DFT results

Within LAK on r2SCAN geometries, an O atom (bonded to 2 In and 1 Ga; 3.45 Å from the defect) at an O vacancy holding one H (charge -1; as H on metal; the missing O was bonded to 2 In and 1 Zn; nearest metals In at 1.9 Å, Zn at 2.2 Å, In at 2.2 Å, Ga at 3.3 Å and Ga at 3.6 Å) in amorphous InGaZnO4 (remark: such values missed their lab check; a learned potential made the glass; it may ionize in a larger cell; metals trap two of the electrons, and in HSE06 such forms are almost never as stable as charge +1; includes a lasting rearrangement of the glass) is found to have a ¹⁷O quadrupolar coupling constant C_Q of 4.93 MHz.